Computed values

Compound & System & Functional & Shortest intermolecular Cl-Cl contact [Å] \\
\hline
solid C3H9B3Cl9N3Si3 (SMILES Cl[Si](Cl)(Cl)CB1NB(C[Si](Cl)(Cl)Cl)NB(C[Si](Cl)(Cl)Cl)N1) & molecular crystal, space group R3c, 2 formula units per primitive cell & rev-vdW-DF2 & 3.59 \\